CeZnGeO [P4/nmm]
functional: r²SCAN
magnetic moment: 0.00 μB/atom

Cs8Cu16ZrV7Se32 [P1]
functional: r²SCAN+rVV10
magnetic moment: 0.00 μB/atom

Ba2Mg16In [R3m]
functional: r²SCAN
magnetic moment: 0.00 μB/atom

InF3 [C2/m]
functional: r²SCAN
magnetic moment: 0.00 μB/atom

Ti3V2Si3 [P63/mcm]
functional: r²SCAN
magnetic moment: 0.00 μB/atom

AgScS2 [R3m]
functional: r²SCAN+rVV10
magnetic moment: 0.00 μB/atom

TlAsSe3 [R3m]
functional: r²SCAN+rVV10
magnetic moment: 0.00 μB/atom

luzonite Ga3AlAs4 [P-43m]
functional: r²SCAN+rVV10
magnetic moment: 0.00 μB/atom

C2O2N2Br2 [P21/c]
functional: r²SCAN+rVV10
magnetic moment: 0.00 μB/atom

CsAs3O8 [C2/c]
functional: HSE06
magnetic moment: 0.00 μB/atom

Pd3P [Pnma]
functional: r²SCAN
magnetic moment: 0.00 μB/atom

Pb3TiO5 [P21]
functional: r²SCAN+rVV10
magnetic moment: 0.00 μB/atom

Rb2Pd(BrO3)6 [R-3]
functional: r²SCAN
magnetic moment: 0.00 μB/atom

BaPtSb [P-6m2]
functional: r²SCAN
magnetic moment: 0.00 μB/atom

Sc4SbS3 [R-3m]
functional: r²SCAN
magnetic moment: 0.00 μB/atom

Ti4BN2 [P-1]
functional: r²SCAN
magnetic moment: 0.00 μB/atom